First-principles data

[r2SCAN] Co2 Ir1 Ti3 [P4/mmm, no. 123]: reflectance dip wavelength = 720 nm, reflectance at the dip = 47 %
[r2SCAN shifted to the HSE06 gap + SOC] Hg1 I1 Po1 [C2/m, no. 12]: long-wavelength index of refraction = 3.44, optical dielectric constant = 11.9, n(589 nm) = 3.41, long-wavelength refractive-index anisotropy = 1.086, birefringence Δn at 589 nm = 1.692, energy at which direct absorption first reaches 1 per micrometre = 0.87 eV